Calculated properties

compound & space group & theory & r2SCAN gap with the coupling [eV] \\
\hline
hexagonal K5AgP2 & P63/mmc & r²SCAN with spin–orbit coupling & 0.88 \\
MgSb2Se4 & C2/m & r²SCAN with spin–orbit coupling & 0.92 \\
triclinic VSbO2F6 & P-1 & r²SCAN with spin–orbit coupling & 3.54 \\
monoclinic NaLi3V4O12 & C2 & r²SCAN with spin–orbit coupling & 3.42 \\
tetragonal Ag4ZrS4 & I-42m & r²SCAN with spin–orbit coupling & 1.59 \\
monoclinic CaSeO3 (calcium selenite) & P21/c & r²SCAN with spin–orbit coupling & 4.81 \\
monoclinic AuAsSe & P21/c & r²SCAN with spin–orbit coupling & 0.16 \\
monoclinic C3N3Cl3 (trichlorotriazine) & C2/c & r²SCAN with spin–orbit coupling & 4.04 \\